first transition state in the aqueous cleavage of the Si-N bond of Si(NH2)2F-NHSiH3 (a cluster model of silicon nitride) by F⁻, 2 further explicit waters, etchant at 1 mol/L, associative path; at this point: Si-O forms and H transfer by B3LYP-D4/C-PCM → distance between the central Si and the leaving N 1.721 Å, imaginary frequency magnitude 138 cm-1, Si···O distance for the bond being formed 2.359 Å, forming bond–leaving group bond angle 79 °
a regular O atom near the interface of amorphous HfO2 on amorphous In2O3, 6.5 Å into the amorphous In2O3 from interface 1, total charge +1, reaction: O-H → H on another O, sought towards the channel's middle by r2SCAN + harmonic transition-state theory (remark: one path at one site in one model; may include a change elsewhere in the stack; the reactants have a lower arrangement; only H's modes are counted; no tunnelling; not checked against measurements) → H/D KIE for the forward step at 125 °C 3.8, H/D KIE for the forward step at 400 °C 2.4
unmodified β-Ga2O3(010) surface, reaction Ga(CF3COO)3* + 3 H* (on O) → Ga vacancy holding 3 H + Ga(CF3COO)3(g) at a top Ga atom (originally bonded to 3 O), lateral cell area of 1.37 nm² by rev-vdW-DF2//r2SCAN+rVV10 (remark: not checked against measurements; a state may be metastable; crowded by its periodic images; the surface is metastable, as it has a lower form) → ΔE_des of the etch product 4.45 eV
perovskite BaZrO3 with 2 Ca for Ba in 8 formula units, one quasi-random cell, stress-free by DFT (PBEsol) (remark: not checked against measurements; the perovskite cell's tilts and polarity may come from its cation order) → ΔE vs. 0.75 BaZrO3 (perovskite) + 0.25 CaZrO3 (perovskite) 139.8 meV per formula unit
adsorbed CH3C(CH3)N on Si-terminated Mo3Si(110) by RPBE//rev-vdW-DF2 (remark: the same calculation in rev-vdW-DF2 missed its lab check) → energy of formation from CH4(g), NH3(g) and H2(g) 3.02 eV
β-Si3N4(0001) with mixed NH2 (6.0 per nm²) and NH (6.0 per nm²) termination, reaction N-HfCl3* + NH3 → N-HfCl2(NH2)* + HCl (co-reactant's ligand exchange; following N-H* + HfCl4 → N-HfCl3* + HCl; the grafted Hf is bonded to one N and three NH2 of the surface), 1.50 nm² slab cell by r2SCAN+rVV10 → Hf-N bond length of the newly formed bond in the product 2.11 Å
layered hexagonal AlN doped with 16.7 cat% Sb, held flat, zero pressure, one Al40Sb8N48 SQS by r2SCAN+rVV10 (remark: not checked against measurements) → lattice parameter a 3.425 Å, c lattice parameter 4.267 Å
HfO2 (amorphous, 6.7 surface F per nm²), (dimethylamino)trimethylsilane adsorbed, lateral cell area: 1.19 nm² by HSE06-D3(BJ)//r2SCAN+rVV10 (remark: not checked against measurements; one patch of a glass that a learned potential made; the slab has a lower form) → molecular adsorption energy (negative if bound) -1.66 eV
bare W(110), reaction MoOCl4 → MoOCl3* + Cl* at a full inhibitor layer of butylphosphonic acid (bound by BuPO3H2 → PC4H10O3* + ½ H2; 5.4 per nm²), 1.48 nm² cell by rev-vdW-DF2//r2SCAN+rVV10 (remark: not checked against measurements; the inhibitors move aside, over an unknown barrier; the top may be a constrained point on the way into the layer) → transition-state energy relative to the separated reactants -0.44 eV
precomplex for the vapor-phase conversion of WCl5 and Si(NH2)4 into W(NHSi(NH2)3)Cl4 and HCl, doublet; second reactant: a molecular model of an amino group; surface modeled: silicon nitride by ωB97X-D3(BJ) → H–Cl distance (bond formed in the reaction) 2.68 Å, Mayer bond order (MBO) of the H–Cl bond created during the reaction 0.00
reaction Si(OH)3-SiH3 + HF (Si-Si cleavage, aqueous, Si cluster model), 3 additional explicit water molecules, 1 M etchant, associative mechanism by DLPNO-CCSD(T)/CBS//B3LYP-D4 plus ωB97M-V/SMD solvation (remark: this method missed its lab check) → maximum Gibbs energy rise from the reactants or any minimum to a later transition state at 25 °C 82.6 kJ mol⁻¹, lg(k/s⁻¹) per bond from Eyring theory at 25 °C and c(etchant) = 1 mol/L -1.7
CH2C(O)CHO(ads) on Cu(111) by rev-vdW-DF2 (remark: this method missed its lab check) → energy of formation from CH4(g), H2O(g) and H2(g) 4.62 eV
bare (110) surface of rutile SnO2, surface O atom (bonded to 2 Sn, and to Hf of the adsorbate; 0.1 Å below the adsorbate-free surface's top heavy atom; one of 2 alike) beside the adsorbed product of the step HfCl4 → HfCl3* + Cl*, surface coverage 0.78 nm⁻² by r2SCAN on r2SCAN+rVV10 geometries (remark: the product may have lower forms) → ground-state Bader charge of O -1.26 e, final-state Bader charge of O, including the core-hole charge -0.78 e
amorphous InGaZnO4 generated with a cooling rate of 270 K/ps, O atom (bonded to 1 In, 2 Ga and 1 Zn; 2.90 Å from the defect) at an O vacancy (charge 0; the missing O was bonded to 2 In and 1 Ga; nearest metals Ga at 1.7 Å, In at 2.0 Å, In at 2.5 Å, Zn at 2.9 Å and In at 3.0 Å) by HSE06 on r2SCAN geometries (remark: such values missed their lab check; a learned potential made the glass) → C_Q (e²qQ/h) of ¹⁷O 2.95 MHz
a-HfSiO4, one triplet O2 molecule, at the bottleneck of one cell, ring of 2 Hf, 6 Si and 8 O atoms, centered 1.45 Å from the nearest atom of the unperturbed glass, shortest contact O–O 2.42 Å by r2SCAN on r2SCAN+rVV10 geometries (remark: not checked against measurements; a learned potential made the glass; bonds of the glass change; the search can miss sites where the gas takes an electron or reacts) → permeation energy barrier ΔE_perm (top of the easiest pathway through the glass, with the free gas as zero) 1.04 eV, migration energy Em (deepest site to the peak of the lowest-barrier path across the glass) 1.15 eV
Rh(CH3NC(CH3)NCH2) adsorbed on Al/Rh-terminated RhAl(110) by rev-vdW-DF2 → adsorbate C–C bond length 1.50 Å
electron-capture-induced dissociation of vapor-phase Li(OAc) into OAc and Li⁻ by PBE0-D3(BJ)//ωB97X-D3(BJ) (remark: not checked against measurements) → Eth (thermochemical, 0 K) 4.40 eV
MoOI2* → MoI2* + O* on Mo(111) by optB88-vdW//rev-vdW-DF2 (remark: this method puts whole depositions too far uphill; a bond is so stretched that an adsorbate may be little more than its pieces) → ΔEr (each adsorbed species calculated separately) 0.11 eV
amorphous In-Ga-Zn oxide (In:Ga:Zn = 3:1:2), O atom (bonded to 1 Ga and 3 Zn; 3.15 Å from the defect) at interstitial H (charge -1; as a hydroxyl; nearest metals Ga at 2.5 Å, In at 2.8 Å, Zn at 2.8 Å, Zn at 3.2 Å and Ga at 3.3 Å) by r2SCAN meta-GGA (remark: not checked against measurements; a learned potential made the glass; it may ionize in a larger cell; metals trap two of the electrons, and in HSE06 such forms are almost never as stable as charge +1; without the cell's charged background, about 0.2 eV higher per unit of positive charge; with the core hole its sign may differ) → initial-state ΔBE(O 1s) vs. the O mean in the defect-free film 0.53 eV, ΔEB(O 1s, initial state) with respect to the same site in the defect-free cell 0.00 eV
α-cristobalite SiO2(101) with 4.9 Cl per nm², etch step (*O)3SiCl + HF(g) + H2O(g) → (*O)3SiF + HCl(g) + H2O(g) (HF replacing Cl, with H2O as the proton's relay), 1.63 nm² cell by r2SCAN+rVV10 → vacuum-referenced energy of the slab's highest occupied state after reaction and desorption of any volatile product -8.61 eV, vacuum-referenced energy of the slab's lowest unoccupied state after reaction and desorption of any volatile product -1.82 eV, change in outward dipole moment per cell after the reaction step and removal of any gaseous product, relative to the surface before the step -0.04 e Å
cyclo[CH2CH2CH2CH2CH2]* on Si-terminated tetragonal MoSi2(112) by detailed balance with unit sticking on rev-vdW-DF2 (remark: this method missed its lab check on binding energies) → log10 k_des (s⁻¹) at 200 °C 11.6, log10 k_des (s⁻¹) at 300 °C 12.2, log10 k_des (s⁻¹) at 400 °C 12.7
a-In–Ga–Zn–O with cation ratio In:Ga:Zn = 5:1:3, O atom (bonded to 3 In and 1 Zn; 3.24 Å from the defect) at an O vacancy holding two H (charge 0; as two H on metals; the missing O was bonded to 3 In and 1 Zn; nearest metals In at 2.0 Å, In at 2.5 Å, Zn at 2.5 Å, In at 2.7 Å and In at 2.8 Å) by r2SCAN meta-GGA (remark: such values missed their lab check; a learned potential made the glass; includes a lasting rearrangement of the glass) → C_Q (e²qQ/h) of ¹⁷O 1.36 MHz, EFG tensor asymmetry 0.72
4H-silicon carbide, silicon self-interstitial (Si_i), 4H polytype, charge -1, spin 1/2, about C1 symmetry, nucleus: Si with 4 C at 1.82 to 1.91 Å and 1 Si at 2.48 Å, 2.48 Å from the atom with the most spin by r2SCAN on HSE06 geometries (remark: this charge is never the stable one) → ∫(ρ↑ − ρ↓) dV over the atom's Voronoi cell 0.035 electrons
amorphous gallium zinc oxide with an atomic Ga:Zn ratio of 1:5, Ga atom (bonded to 4 O; 3.25 Å from the defect) at interstitial H (charge -1; as a hydroxyl; nearest metals Zn at 2.4 Å, Zn at 2.4 Å, Zn at 2.4 Å, Ga at 2.9 Å and Zn at 2.9 Å) by LAK on r2SCAN geometries (remark: such values missed their lab check; a learned potential made the glass; metals trap two of the electrons, and in HSE06 such forms are almost never as stable as charge +1) → ⁷¹Ga C_Q 10.7 MHz